Computed values

La4Ba3O9 in R3 was studied in r²SCAN (remark: signs depend on the cell's orientation), where its second-order nonlinear coefficient d11 equals -2.75 pm/V, its second-order nonlinear coefficient d33 equals 0.67 pm/V, its second-order nonlinear coefficient d22 equals -0.26 pm/V and its second-order nonlinear coefficient d31 equals -0.10 pm/V.